SrPbHfTiO6 [Pmmm]; PBEsol (remark: doubtful: the cell and its end members may not have kept one structure); enthalpy of mixing ΔH_mix from the P4/mmm end members Sr2HfTiO6 and Pb2HfTiO6: -0.799 meV atom⁻¹